Simulation summary

formula & space group & method & result & measured \\
\hline
half-Heusler MgNiSb & F-43m & PBEsol & heat of formation -0.42 eV per atom & - \\
CsCl-type AlPt & - & r²SCAN & density 12.79 g cm⁻³; E$_{coh}$ 5.62 eV per atom; DOS at E$_{F}$ 0.313 per eV per atom & AlPt (P213): density = 12.8 g/cm³ (X-ray) \\